r²SCAN's bands fitted to HSE06's (with spin-orbit coupling) run on barium lead telluride Ba3PbTe4 [Cmcm, no. 63], temperature: 600, bands: hse06, doping: 21 finished: band gap of the bands used, in HSE06 with spin-orbit coupling, negative for an overlap = 1.63 eV
r²SCAN's bands fitted to HSE06's (with spin-orbit coupling) run on bismuth magnesium telluride Bi2MgTe4 [R-3m, no. 166], temperature: 300, bands: hse06, doping: 19 finished: band gap of the bands used, in HSE06 with spin-orbit coupling, negative for an overlap = 0.16 eV
r²SCAN's bands fitted to HSE06's (with spin-orbit coupling) run on Hf2KSbS6 [C2/m, no. 12], temperature: 600, bands: hse06, doping: 21 finished: band gap of the bands used, in HSE06 with spin-orbit coupling, negative for an overlap = 2.36 eV
r²SCAN's bands fitted to HSE06's (with spin-orbit coupling) run on lithium strontium niobium phosphide Li3Sr2NbP4 [P-3m1, no. 164], temperature: 900, bands: hse06, doping: 19 finished: band gap of the bands used, in HSE06 with spin-orbit coupling, negative for an overlap = 1.04 eV
r²SCAN's bands fitted to HSE06's (with spin-orbit coupling) run on copper molybdenum oxide Cu2MoO4 [I-4, no. 82], temperature: 900, bands: hse06, doping: 19 finished: band gap of the bands used, in HSE06 with spin-orbit coupling, negative for an overlap = 1.99 eV
r²SCAN's bands fitted to HSE06's (with spin-orbit coupling) run on Sr3Bi2O [Pbam], temperature: 300, bands: hse06, doping: 20 finished: band gap of the bands used, in HSE06 with spin-orbit coupling, negative for an overlap = 0.07 eV
r²SCAN's bands fitted to HSE06's (with spin-orbit coupling) run on ZrTeS [C2/m, no. 12], temperature: 600, bands: hse06, doping: 20 finished: band gap of the bands used, in HSE06 with spin-orbit coupling, negative for an overlap = 0.14 eV
r²SCAN's bands fitted to HSE06's (with spin-orbit coupling) run on NbTe3I [C2/c], temperature: 600, bands: hse06, doping: 19 finished: band gap of the bands used, in HSE06 with spin-orbit coupling, negative for an overlap = 0.97 eV
r²SCAN's bands fitted to HSE06's (with spin-orbit coupling) run on molybdenum telluride MoTe2 [P63/mmc, no. 194], temperature: 600, bands: hse06, doping: 19 finished: band gap of the bands used, in HSE06 with spin-orbit coupling, negative for an overlap = 0.86 eV
r²SCAN's bands fitted to HSE06's (with spin-orbit coupling) run on strontium lead selenide SrPb4Se5 [I4/m, no. 87], temperature: 600, bands: hse06, doping: 19 finished: band gap of the bands used, in HSE06 with spin-orbit coupling, negative for an overlap = 1.02 eV
r²SCAN's bands fitted to HSE06's (with spin-orbit coupling) run on palladium bromide PdBr2 [Pnnm, no. 58], temperature: 600, bands: hse06, doping: 19 finished: band gap of the bands used, in HSE06 with spin-orbit coupling, negative for an overlap = 2.00 eV
r²SCAN's bands fitted to HSE06's (with spin-orbit coupling) run on zinc nickel oxide ZnNiO3 [R-3, no. 148], temperature: 600, bands: hse06, doping: 21 finished: band gap of the bands used, in HSE06 with spin-orbit coupling, negative for an overlap = 2.58 eV
r²SCAN's bands fitted to HSE06's (with spin-orbit coupling) run on thallium tin telluride Tl4SnTe3 [I4/mcm, no. 140], temperature: 600, bands: hse06, doping: 21 finished: band gap of the bands used, in HSE06 with spin-orbit coupling, negative for an overlap = 0.08 eV
r²SCAN's bands fitted to HSE06's (with spin-orbit coupling) run on calcium nickel oxide Ca2NiO4 [Pbam, no. 55], temperature: 600, bands: hse06, doping: 21 finished: band gap of the bands used, in HSE06 with spin-orbit coupling, negative for an overlap = 2.06 eV
r²SCAN's bands fitted to HSE06's (with spin-orbit coupling) run on copper zirconium selenide Cu4ZrSe4 [P-43m, no. 215], temperature: 300, bands: hse06, doping: 19 finished: band gap of the bands used, in HSE06 with spin-orbit coupling, negative for an overlap = 2.51 eV
r²SCAN's bands fitted to HSE06's (with spin-orbit coupling) run on calcium copper oxide CaCu2O2 [I41/amd, no. 141], temperature: 600, bands: hse06, doping: 21 finished: band gap of the bands used, in HSE06 with spin-orbit coupling, negative for an overlap = 2.73 eV